Simulation summary

1. lead sulfide PbS5 in P2_1/m, (001) slab: r²SCAN+rVV10 valence band maximum below the vacuum level 5.35 eV
2. Ti2PoO6(10-1) surface in C2: r2SCAN meta-GGA valence band maximum below the vacuum level 6.68 eV
3. LiScO2 in Pnma, (101) surface: r²SCAN+rVV10 valence band maximum below the vacuum level 4.82 eV
4. barium copper oxide BaCu2O4 in Fmmm, (011) slab: r²SCAN+rVV10 valence band maximum below the vacuum level 5.25 eV
5. half-Heusler ZrRhBi(110) surface: r2SCAN meta-GGA valence band maximum below the vacuum level 4.00 eV
6. ordered CdSe0.5S0.5(11-20) surface in P3m1: r2SCAN meta-GGA valence band maximum below the vacuum level 6.09 eV
7. ordered In0.25Ga0.75Se(101) surface in Pnma: r²SCAN+rVV10 valence band maximum below the vacuum level 4.47 eV
8. cesium rubidium zirconium telluride CsRbZrTe3 in P2_1/c, (100) slab: r2SCAN meta-GGA valence band maximum below the vacuum level 2.03 eV